PET-OMat-S+D3(BJ) (machine-learned potential) predicts that In3GaS4 [Cm] has a volume of 25 Å³ per atom.
HSE06 gives InZn6SrBa [P-3m1] (P-3m1 configuration, 0% heteroatomic pairs) an electronic DOS in a window of about ±0.4 eV centered on the Fermi energy of 0.401 states/eV per atom.
HLE17 gives SiS2 [P42/nmc] (same cell size and shape as GeS2) a computed minimum vertical band gap of 2.308 eV.
PBEsol gives CoErC [P42/mmc] (+1.6% uniaxial deformation along [100], cell otherwise fixed) an electronic DOS in a window of about ±0.2 eV centered on the Fermi energy of 1.960 states/eV per atom, a degree of spin polarisation around EF of -76.81 %, a maximum atom-resolved spin moment of 2.667 μB, a strain energy Es of 4.082 meV atom⁻¹ and a stress along the uniaxial loading direction (positive for tension) of 5.577 GPa.